3C-SiC, titanium-for-carbon substitution (Ti(C)), charge state +2, off-site Ti (interstitial–vacancy-like), free-carrier scattering neglected, defect concentration 1×10²⁰ cm⁻³ by HSE06 (partly with r2SCAN force constants) + T-matrix and Boltzmann transport (remark: the same calculation in r2SCAN missed its lab check on dopants that give free carriers; the defect's scattering is probably a little low; may not be converged in the phonon mesh; from a small supercell, whose images affect the defect strongly) → κ_lat at 300 K with boundary scattering (L = 20 nm) 24.9 W/(m·K), κ_lat at 300 K with boundary scattering (L = 100 nm) 46.9 W/(m·K), κ_lat at 300 K with boundary scattering (L = 1000 nm) 78.7 W/(m·K)